First-principles data

r2SCAN + T-matrix and Boltzmann transport predicts that zinc-site barium (Ba$_{Zn}$) in B4 ZnO (direction-averaged, at a neutral defect density of 1e20 cm^-3) (remark: this method missed its lab check; may not be converged in the phonon mesh) has a relative reduction in κ$_{ph}$ (300 K) of 47 % and an extra thermal resistivity at T = 300 K of 18 m K/kW. HSE06 (partly with r2SCAN force constants) + T-matrix and Boltzmann transport gives gallium-site sodium (Na$_{Ga}$) in α-GaN (q = +1, S = 3/2, n$_{def}$ = 1×10²⁰ cm⁻³, without phonon–carrier scattering, orientational average) (remark: the same calculation in r2SCAN missed its lab check on dopants that give free carriers; the defect's scattering is probably a little low; leaves out scattering by the defect's spin or reorientation; the change in the bonds probably reaches beyond the atoms calculated; from a small supercell, whose images affect the defect strongly) a relative reduction in κ$_{ph}$ (300 K) of 65 % and an extra thermal resistivity at T = 300 K of 7.6 m K/kW. HSE06 (partly with r2SCAN force constants) + T-matrix and Boltzmann transport gives carbon-site tungsten (W$_{C}$) in 4H-SiC (4H, C(h) site, q = +2, W off-site in an interstitial-vacancy-like geometry, no phonon-carrier scattering, n$_{def}$ = 1e20 cm⁻³, isotropic average) (remark: the same calculation in r2SCAN missed its lab check on dopants that give free carriers; the defect's scattering is probably a little low; from a small supercell, whose images affect the defect strongly) a relative reduction in κ$_{ph}$ (300 K) of 82 % and an extra thermal resistivity at T = 300 K of 9.3 m K/kW. HSE06 (partly with r2SCAN force constants) + T-matrix and Boltzmann transport predicts that oxygen-site carbon (C$_{O}$) in α-Al$_2$O$_3$ (R$\bar{3}$c) (charge state 0, 2 unpaired spins, defect concentration 1e20 cm⁻³, isotropic average) (remark: the same calculation in r2SCAN missed its lab check; leaves out scattering by the defect's spin or reorientation) has a relative reduction in κ$_{ph}$ (300 K) of 6.1 % and an extra thermal resistivity at T = 300 K of 1.7 m K/kW. r2SCAN + T-matrix and Boltzmann transport gives tellurium-site hydrogen (H$_{Te}$) in ZnTe (F$\bar{4}$3m) (charge state +1, off-site H (interstitial–vacancy-like), free-carrier scattering neglected, defect concentration 1×10²⁰ cm⁻³) (remark: this method missed its lab check on dopants that give free carriers; the defect's scattering is probably a little low) a relative reduction in κ$_{ph}$ (300 K) of 60 % and an extra thermal resistivity at T = 300 K of 83 m K/kW. r2SCAN + T-matrix and Boltzmann transport gives cobalt at an interstitial site (Co$_{i}$) in diamond-cubic Ge (defect charge +1, spin moment 2 μ$_B$, concentration 1·10²⁰ cm⁻³, neglecting scattering by free electrons and holes) (remark: this method missed its lab check on dopants that give free carriers; leaves out scattering by the defect's spin or reorientation) a relative reduction in κ$_{ph}$ (300 K) of 23 % and an extra thermal resistivity at T = 300 K of 4.9 m K/kW. r2SCAN + T-matrix and Boltzmann transport gives gallium-site gadolinium (Gd$_{Ga}$) in GaInZnO$_4$ (R3m) (1 × 10²⁰ neutral defects per cm³, ordered configuration, averaged over crystal directions) (remark: this method missed its lab check; the real, disordered material conducts heat much less well; probably a little high, from the phonon mesh) a relative reduction in κ$_{ph}$ (300 K) of 20 % and an extra thermal resistivity at T = 300 K of 11 m K/kW.